Computed values

At the GGA-PBEsol level, PbMn2F6 [P-31m] shows an elastic stiffness constant C44 of 31.26 GPa, a largest atomic spin magnetic moment of 4.540 μ_B, a MAE (positive for easy axis) of -0.023 meV/atom, a magnetocrystalline anisotropy constant K (K > 0 for an easy axis) of -0.245 MJ/m³, an orbital contribution to the magnetic moment of the most magnetic element of 0.001 μ_B and a ν (Hill average) of 0.363.